Computed values

rSCAN predicts that rhombohedral BCl2CsO3Zn2 (R32, no. 155) has a hole effective mass (harmonic mean over directions) of 2.001 m_e.

optB88-vdW gives monoclinic BaPbS2 (Pm, no. 6) a hole effective mass (harmonic mean over directions) of 0.399 m_e.

GGA-PBEsol predicts that trigonal sodium indium tungstate (P-3m1, no. 164) has a hole effective mass (harmonic mean over directions) of 2.730 m_e, a Voigt–Reuss–Hill shear modulus of 14.13 GPa, a Young's modulus E in the Hill approximation of 38.18 GPa, a stiffness matrix element C11 of 98.21 GPa and a stiffness matrix element C12 of 55.07 GPa.

r2SCAN+D3(BJ)-ATM predicts that monoclinic Ca6SeTe5 (C2/m, no. 12) has a hole effective mass (harmonic mean over directions) of 0.360 m_e.

GGA-PBEsol predicts that tetragonal AgF4H2K (I422, no. 97) (remark: doubtful) has a hole effective mass (harmonic mean over directions) of 3.499 m_e.

r2SCAN+rVV10 predicts that trigonal Bi2CaO6 (P-31m, no. 162) has a hole effective mass (harmonic mean over directions) of 3.605 m_e.

r²SCAN gives MgZn2S2Se (I-4m2) a hole effective mass (harmonic mean over directions) of 0.478 m_e.

GGA-PBEsol predicts that orthorhombic CaO4SnSr (Pmc2_1, no. 26) (remark: doubtful) has a hole effective mass (harmonic mean over directions) of 2.553 m_e.